Within LAK on r²SCAN geometries, a Ga atom (bonded to 4 O; 3.19 Å from the defect) at an O vacancy holding two H (charge 0; as two H on metals; the missing O was bonded to 2 In and 1 Ga; nearest metals Ga at 1.7 Å, In at 2.0 Å, In at 2.4 Å, Ga at 3.3 Å and Zn at 3.8 Å) in underdense amorphous InGaZnO4 of density 4.75 g/cm³ (remark: such values missed their lab check; a learned potential made the glass) is found to have a ⁷¹Ga NMR quadrupolar coupling parameter C_Q of 11.5 MHz.